Calculated properties

rhombohedral KYF2I2 (R3m, #160) was studied in SevenNet-l3i5+D3(BJ) (machine-learned potential), where its enthalpy of formation equals -2.6 eV/atom.
In the lab, HfO2 (phase not stated) shows a formation enthalpy of -1113.7 kJ/mol. anatase hafnium(IV) oxide was studied in DFT (LDA) (remark: doubtful: it includes the strain energy of another functional's geometry), where its enthalpy of formation equals -3.8 eV/atom.
hexagonal Sn3P2S3 (P-62m, #189) was studied in DFT-PBE (remark: doubtful: it includes the strain energy of another functional's geometry), where its enthalpy of formation equals 0.2 eV/atom.
monoclinic CPb3 (Pm, #6) was studied in PET-OMAD-S (machine-learned potential), where its enthalpy of formation equals 0.7 eV/atom.
When Ge3N4 (phase not stated) is measured, the formation enthalpy is -65.3 kJ/mol, or -0.0967 eV/atom (298 K). β-trigermanium tetranitride (P6_3/m, #176) was studied in DFT-PBE (remark: doubtful: it includes the strain energy of another functional's geometry), where its enthalpy of formation equals 0.0 eV/atom.
Within DFT (LDA), tetragonal Pb2MgMoO6 (I4/m, #87) (remark: doubtful: it includes the strain energy of another functional's geometry) is found to have an enthalpy of formation of -2.1 eV/atom.
Within DFT-PBE, monoclinic Sc4InAlN6 (C2/m, #12) is found to have an enthalpy of formation of -1.3 eV/atom.
orthorhombic BaPbHf2O6 (Amm2, #38) was studied in SevenNet-0 (machine-learned potential), where its enthalpy of formation equals -3.0 eV/atom.